| compound | symmetry | case | method | remark | result |
|---|---|---|---|---|---|
| Mg2Mn2Ta2O9 | No. 165 | - | r2SCAN meta-GGA | - | E_form -2.81 eV/atom |
| Ba2Gd2O5 | P4mm | (101) surface | r2SCAN meta-GGA | - | surface formation energy 0.66 J/m2 |
| (11-20)-oriented Li3Ga2 surface | No. 166 | - | r2SCAN meta-GGA | on (11−20), next to Ga and Li | ΔE‡_diss from H2(g) (r²SCAN) 0.529 eV; r2SCAN saddle-point energy for H2 dissociation 0.53 eV; r²SCAN co-adsorption energy of adjacent H2 fragments -0.75 eV |
| Sc4C3 | I-43d | interstitial Fe | r2SCAN meta-GGA | with the framework broken | single-atom iron binding energy in the host -3.88 eV |
| C14 Laves phase NbFe2 | No. 194 | - | r2SCAN meta-GGA | - | calculated density 8.25 g/cm3; formation energy ΔE_cp relative to the most competing phases 3 meV atom⁻¹; cohesive energy per atom 5.28 eV/atom; D(E_F) 0.88 per eV per atom |
| LiAgGa | No. 194 | - | r2SCAN meta-GGA | - | calculated density 6.25 g/cm3; formation energy ΔE_cp relative to the most competing phases 53 meV atom⁻¹; cohesive energy per atom 2.63 eV/atom; D(E_F) 0.27 per eV per atom |
| RbScSe2 | No. 166 | As_Se | the study of a defect (r2SCAN+rVV10, against HSE06's band edges, with one trapped carrier's self-interaction removed) | - | ΔH_f of the defect at E_F = E_VBM + E_g/2 in its most favorable growth limit 0.82 eV |
| BaY15Pt16P16 | No. 42 | - | r2SCAN meta-GGA | - | bulk elastic modulus 132 GPa |
| Heusler Ni2NbGa | - | - | r2SCAN+rVV10 | - | calculated density 8.98 g/cm3; formation energy ΔE_cp relative to the most competing phases 38 meV atom⁻¹; cohesive energy per atom 5.27 eV/atom; D(E_F) 0.52 per eV per atom |
| Rb3TaO4 | No. 62 | - | r2SCAN meta-GGA | - | V/N 21.8 Å3/atom |
| ScFePd6 | No. 123 | - | r2SCAN meta-GGA | - | net spin moment 0.55 μB/atom |
| LiPa3O8 | No. 221 | - | r2SCAN meta-GGA | - | calculated density 9.13 g/cm3; formation energy ΔE_cp relative to the most competing phases -32 meV atom⁻¹; cohesive energy per atom 7.28 eV/atom |
| CaMnRuGe2 | No. 119 | - | r2SCAN meta-GGA | - | E_form -0.53 eV/atom |
| CaAs2O6 | No. 162 | - | r2SCAN meta-GGA | - | E_form -1.93 eV/atom |
| Hf3PN | No. 63 | - | r2SCAN meta-GGA | - | elastic shear modulus 120 GPa; Young's modulus 298 GPa |
| InGa2N3 | No. 36 | - | HSE06 hybrid DFT | - | theoretical direct gap E_g^dir 2.20 eV; theoretical band gap including spin-orbit coupling 2.20 eV |
| CsTmZnTe3 | Cmcm | - | the study of doping limits (r2SCAN+rVV10, against HSE06's band edges) | - | n-type pinning energy below the CBM 0.38 eV; p-type pinning level E_pin − E_VBM -0.49 eV; larger of the n-type and p-type doping limits 0.38 eV |
| (001)-oriented Pd4CuGaP surface | No. 123 | - | RPBE | - | RPBE-calculated hydrogen adsorption energy ΔE_H* -0.27 eV |
| (103)-oriented GdNi2Ge2 surface | No. 139 | - | r2SCAN meta-GGA | - | surface formation energy 1.20 J/m2 |
| SrAg2SiS4 | I-42m | (101) surface | r2SCAN meta-GGA | - | surface formation energy 0.47 J/m2 |
| BeGa2S4 | No. 82 | - | DFT (PBEsol) | - | theoretical direct gap E_g^dir 2.67 eV |
| LuCuTe2 | No. 156 | - | r2SCANh | - | V/N 27.5 Å3/atom |
| Mg2AuBS4 | No. 121 | - | HSE06 hybrid DFT | - | net spin moment 0.00 μB/atom |
| BaPr2NiO5 | Immm | - | r2SCAN meta-GGA | - | calculated density 6.82 g/cm3; formation energy ΔE_cp relative to the most competing phases 5 meV atom⁻¹ |